First-principles data

When a Σ5(310) GB in Cu with interstitial Si at site 1 is calculated with PET-MAD (a learned potential), the energy of segregation per defect is -0.0025 eV and the volume expansion per unit boundary area is 0.792 Å.

When oxygen adsorbed on a single atomic layer of platinum on iridium (111) subjected to -2% strain is calculated with the mean of r2SCAN and BEEF-vdW, the E_ads(O) at 1/4 ML is -0.502 eV, the energy of adsorption of additional oxygen from 1/4 up to 1/2 monolayer coverage is 0.213 eV, the change in work function at a coverage of 1/4 monolayer is 0.38 eV, the frequency of the oxygen vibration normal to the surface at 1/4 ML coverage is 470 1/cm and the ΔE for exchanging the top two layers in the presence of oxygen is -0.12 eV/atom.

When O on Fe(110) is calculated with PET-MAD (a learned potential), the E_ads(O) at 1/4 ML is -4.84 eV, the energy of adsorption of additional oxygen from 1/4 up to 1/2 monolayer coverage is -3.32 eV, the ΔE_ads(O, 1/2 → 1 ML) is -2.70 eV and the frequency of the oxygen vibration normal to the surface at 1/4 ML coverage is 483 1/cm.

We ran PET-MAD (a learned potential, unrelaxed) on substitutional S on Ge site 2 (2 Ni and 3 Ge neighbors) in the film of the amorphous Ni₀.₅₀Ge₀.₅₀/Ge contact (sample 3) and found that its E_seg relative to the bulk is -1.69 eV.

When the Sb impurity occupying Si site 1 in atomic plane 1 of an amorphous Ti₀.₅₀(Si,Ge)0.50 contact to Si₀.₅Ge₀.₅ (sample 9, neighbouring atoms: 1 Ti, 2 Ge and 2 Si) is calculated with PET-MAD (a learned potential, unrelaxed), the E_seg relative to the bulk is 0.132 eV.

We ran PET-MAD (a learned potential) on a Σ3(111) grain boundary in Ir with H in hole 1 and O for its roomy atom and found that its energy of segregation per defect is -1.01 eV, its grain boundary energy is -4.96 J/m^2 and its volume expansion per unit boundary area is 2.71 Å.

When the reaction of F₃Si-OSiH₃ with two HF molecules is calculated with OrbMol (a learned potential, on PBE0 structures), the activation barrier is 0.217 eV and the energy of reaction (Δ_rE) is -0.058 eV.

We ran PET-MAD (a learned potential, unrelaxed) on substitutional Al on Si site 7 (7 Ti and 1 Si neighbors) in the film of the amorphous Ti₀.₅₀Si₀.₅₀/Si contact (sample 15) and found that its E_seg relative to the bulk is -0.321 eV.